Computed values

According to HSE, the (001) surface of Ti4C2O (C2/m) (13.9 Å film) (remark: doubtful: it includes the strain energy of another functional's geometry) has a surface formation energy of 2.37 J/m2. According to HSE, the (110) surface of GaIrFeHf (F-43m, #216) (slab thickness = 8.7 Å) has a magnetic moment per atom of 0.60 μ_B/atom. At the vdW-DF-C09 level, the (100) surface of GaAu2MgBa (I-4m2, #119) (slab thickness = 8.9 Å) (remark: doubtful: it includes the strain energy of another functional's geometry) shows a surface formation energy of 1.08 J/m2. According to rVV10, Pd2FeO6 (P-31m, #162) (remark: doubtful) has a lowest zone-center optical phonon frequency (negative if imaginary) of -448.6 cm^-1. At the r²SCAN level, InBaGe (P3m1, #156) shows an average volume per atom of 31.7 Å³/atom. According to HSE, a (110) film of GaAgAuSc (t ≈ 9 Å, outermost Ag atoms replaced with Cu) has a calculated energy band gap of 0.00 eV. According to r2SCAN+rVV10, a sheet of SnTiSe2Te2 (P2/m, #10) (layer count 2) has a work function of 5.49 eV. At the HSE level, a neutral Ru-on-W antisite in RuWO5 (Pmma) (28-atom cell, from the pure elements) (remark: doubtful: it includes the strain energy of another functional's geometry) shows a formation energy E_f of 6.01 eV. According to GGA-PBEsol, the (010) surface of CoFe3Mn (Imm2, #44) (slab thickness = 5.2 Å) has a surface formation energy of 3.48 J/m2. According to TASK, the (001) surface of Sr2CrN3 (P-1) (18.1 Å film) has a calculated energy band gap of 1.23 eV. According to HSE, a Cu_Fe center (next to 1 B, 4 Fe, 1 Nb and 4 Ta) in ordered Ta0.5Nb0.5FeB (Amm2, #38) (1 out of 10) has a D(E) averaged from about 0.4 eV below to about 0.4 eV above EF of 0.241 states/eV per atom, a spin polarisation in the vicinity of the Fermi level of -14.53 %, a net spin magnetisation per cell of 20.55 μB and a largest local magnetic moment (spin contribution) of 3.025 μB. According to GGA-PBEsol, the (010) surface of AlCuAg (P2_1/m, #11) (slab thickness = 6.6 Å) has a surface formation energy of 1.13 J/m2. At the LAK level, Al10MgO16 (R3m, #160) shows a calculated largest eigenvalue gap in the neighborhood of the Fermi level of 5.717 eV and a calculated E_LUMO − E_HOMO of 5.717 eV. At the GGA-PBEsol level, the (010) surface of InRbP (C2/m, #12) (slab thickness = 8.3 Å) shows an electron affinity χ of 2.10 eV. At the rMS-RPBEl level, Si substituting for Al in CePd2Al3 (P6/mmm) (16.7% Si) shows a D(E) averaged from about 0.4 eV below to about 0.4 eV above EF of 0.979 states/eV per atom, a spin polarisation in the vicinity of the Fermi level of 55.56 %, a net spin magnetisation per cell of 1.614 μB and a largest local magnetic moment (spin contribution) of 0.693 μB. According to HISS, Ni6PtMo (Fmmm, #69) has a D(E) averaged from about 0.4 eV below to about 0.4 eV above EF of 0.518 states/eV per atom.